| formula | case | theory | ¹⁴N principal hyperfine coupling constant (smallest in magnitude) [MHz] | ¹⁴N principal hyperfine coupling constant (middle by magnitude) [MHz] | principal ¹⁴N hyperfine coupling constant of largest magnitude [MHz] | part of the ¹⁴N hyperfine constant a_iso due to core-electron spin polarization [MHz] |
|---|---|---|---|---|---|---|
| h-boron nitride | nitrogen–hydrogen defect pair (N_{B}–H_{i}), at the measured lattice, charge -2, spin 1/2, about C1 symmetry, nucleus: N with 3 B at 1.43 to 1.47 Å, 3.06 Å from the atom with the most spin | HSE06 | 4.16 | 4.34 | 6.77 | -0.50 |